Calculated properties

crystal, symmetry, system, lab value, functional, remark, result
ZrTiSn3Se10, Cm, -, -, PBE+D3(BJ), -, formation energy -0.65 eV per atom
Hf2SiAs3, P-4m2, "lead substituting for arsenic (Pb_As) (8-fold site), site fraction 1/12", -, PET-OMAD-S (machine-learned potential), -, substitution energy 2.37 eV
BaCd2SbBi, P3m1, "(11-20) surface, 4.9 Å film", -, PBE, -, ionization energy 4.06 eV
SrAuSi3, I4mm, "(100) surface plane, 6.6 Å thin film", "bulk SrAuSi3 (BaNiSn3 type, I4mm): band gap = 0 eV (a metal, no gap)", LDA, -, theoretical band gap 0.00 eV
SnPtS4, P2/m, "ultrathin sheet, 2 monolayers", -, rev-vdW-DF2, -, cleavage energy 0.39 J/m²
Co3Ni2Si10, C2/m, "neutral silicon vacancy defect (v_Si) (site 1 of 5), 45-atom simulation cell", -, PBEsol, -, density of states within about 0.4 eV of the Fermi level 0.262 states/eV per atom
Pt3Se4Te2, C2/m, "(010) surface plane, 3.9 Å thin film", -, r2SCAN+rVV10, -, work function 5.36 eV
A15 Nb3Pt, Pm-3n, "zirconium substituting for niobium (Zr_Nb), site fraction 1/24", -, PBEsol, -, substitution energy -0.27 eV
wurtzite CdTe, P63mc, "neutral oxygen in an interstitial position (O_i), in the tellurium-rich limit, using a cell of 36 atoms", -, SevenNet-0 (machine-learned potential), -, formation energy -0.05 eV
tetragonal SnO, -, "ultrathin sheet, 4 monolayers", -, LDA, -, cleavage energy 0.50 J/m²
GeSb2Se2Te2, R3m, -, -, rVV10, -, theoretical gap between filled and empty levels 0.153 eV
AgBiO2, Pmc21, "(110) surface, 3.5 Å film", -, PBE, -, surface energy 0.12 J/m²
CdHgTe2, Pmn21, "(100) surface, 6.9 Å film", -, PBEsol, -, electron affinity 3.88 eV
Nb3O8, Cmmm, -, -, r2SCAN, doubtful, density of states within about 0.4 eV of the Fermi level 0.411 states/eV per atom
ScSbSeTe2, R3m, "ultrathin sheet, 2 monolayers", -, PBE+D3(BJ), doubtful, work function 5.61 eV
W3MoSi8, Cmmm, "(010) surface plane, 7.8 Å thin film", -, r2SCAN, -, work function 4.59 eV
WMoS2Se2, Cm, -, -, GLLB-SC, -, hole mass (harmonic mean over directions) 0.784 m_e
orthorhombic LaTaO4, -, "nitrogen substituting for oxygen (N_O) (site 3 of 4), site fraction 1/16", -, PBEsol, -, net spin moment of the cell 0.999 μB; largest spin moment on one atom 0.476 μB
h-ScN, -, -, ScN (Fm-3m): band gap = 0.9 eV, HSE03, -, theoretical band gap 1.25 eV
AlIn5PNAs3Sb, P1, -, -, r2SCAN, -, formation energy -0.28 eV per atom
hcp Re, -, "(10-11) surface plane, 10.5 Å thin film", -, EAM (force field), -, surface energy 2.50 J/m²
GeO2, -, "(100) film, about 11 Å thick", -, PBE, -, theoretical smallest direct gap 2.163 eV
Ta2O5, Pmmn, "(010) surface plane, 6.5 Å thin film", -, LDA, -, ionization energy 5.78 eV
In2Ga2AlAs5, R3m, -, -, PET-OMAD-S (machine-learned potential), -, bulk modulus 59 GPa